{"compound": "out-diffusion of nitrogen at the stepped (321) surface of molybdenum", "system": "N coverage 5.4 atoms/nm² (3 per cell), most weakly bound atom moving from its most stable subsurface site (depth ≤ 2.15 Å) to its most stable surface site, the rest staying adsorbed", "method": "RPBE on rescaled rev-vdW-DF2 geometries", "remark": "not checked against measurements; a whole plane shifted sideways, so it may depend on the slab's size; the highest saddle may be that of a move along the surface; the saddle leads to a state with another adatom moved; not the effective barrier, as the route passes a lower minimum that would trap the atom", "ETS − EIS without zero-point energy [eV]": 0.51}